When rhombohedral ordered In0.5Al0.5As (space group #160) is calculated with r2SCAN+rVV10, the distance to the convex hull is 25 meV per atom, the atomisation energy per atom is 3.59 eV per atom and the crystallographic density D_x is 4.79 g/cm3. When the tetragonal Nb2AuSn (001) surface (space group #139) (AuSn termination above 2 Nb and, on the other side, 2 Nb termination above AuSn) is calculated with r²SCAN, the average surface energy is 2.08 J/m^2 and the mean tensile surface stress averaged over in-plane directions is 3.0 N/m. We ran r2SCAN+U on the Th2S3-type Ti2O3 (100) surface (space group #62) (O termination above Ti) and found that its surface energy γ is 1.4 J/m^2. We ran r2SCAN with HSE06 band edges on a fluorine-on-oxygen substitution in triclinic ordered In0.25Ga1.75O3 (space group #2) (site 2i at 0.06 0.27 0.04) and found that its transition level ε(+/0) measured from the VBM is 3.90 eV and its transition level ε(+/0) measured down from the CBM is 0.03 eV. When a missing gallium atom in tetragonal MgGa2GeN4 (space group #121) (in the growth that favours it most) is calculated with r2SCAN with HSE06 band edges, the defect formation energy with E_F halfway between the VBM and CBM is 7.55 eV. We ran r2SCAN+rVV10 on the triclinic CuPt2F12 (001) surface (space group #2) (F termination above F, F and Pt) (remark: The work function lies outside the usual range, so it may be wrong) and found that its vacuum work function is 9.5 eV. When Nd on Zn's site in rutile ZnF2 (space group P42/mnm) is calculated with r2SCAN with HSE06 band edges (remark: 4f levels left out), the transition level ε(+/0) measured from the VBM is 6.04 eV, the transition level ε(+/0) measured down from the CBM is 0.11 eV, the transition level ε(0/−) measured from the VBM is 6.07 eV and the transition level ε(0/−) measured down from the CBM is 0.09 eV. When a configurationally random alloy of Pd0.25Ge0.75S (space group #62) is calculated with r2SCAN+rVV10 (remark: The cell didn't keep the structure that is given, since its atoms moved up to 1.0 Å from their sites, so its values are those of a distorted form), the volume is 20 A^3/atom. We ran r2SCAN with HSE06 band edges on a tin-on-indium substitution in bixbyite In2O3 (site 8a at 0 0 0) (remark: Its formation energy is below zero at every Fermi level, so either the crystal takes up this defect in bulk, or a competing phase that would limit it isn't listed) and found that its transition level ε(+/0) measured down from the CBM is 0.03 eV. We ran HSE on the orthorhombic RuSbAs (100) surface (space group #31) (RuSbAs termination above RuSbAs, from the bulk band edges) and found that its E_vac − E_VBM is 4.6 eV. We ran r²SCAN on the monoclinic La4Pd10In21 (20-1) surface (space group #12) (In termination above In and La) and found that its outward relaxation of surface In atoms relative to the slab center is -0.09 Å. When La on Sr's site next to Nb on Ti's site in tetragonal SrTiO3 (space group I4/mcm) is calculated with HSE (remark: sensitive to the host's soft mode; the perfect host can distort, which the reference lacks), the net magnetic moment of the defect with charge +2 is 0 Bohr magnetons.